amorphous InGaZnO4 cooled from the melt at 270 K/ps, In atom (bonded to 6 O; to 5 O without the defect; 2.91 Å from the defect) at interstitial H (charge -1; as a hydroxyl; nearest metals Zn at 2.1 Å, Ga at 2.3 Å, Ga at 2.5 Å, In at 2.9 Å and In at 3.2 Å) by r2SCAN (remark: not checked against measurements; a learned potential made the glass; metals trap two of the electrons, and in HSE06 such forms are almost never as stable as charge +1; includes a lasting rearrangement of the glass; without the cell's charged background, about 0.2 eV higher per unit of positive charge; with the core hole its sign may differ) => ΔE_B(In 1s, initial state) with respect to the pristine-film In average -0.08 eV, initial-state contribution to the In 1s binding energy shift, referenced to the same atom with no defect present -0.23 eV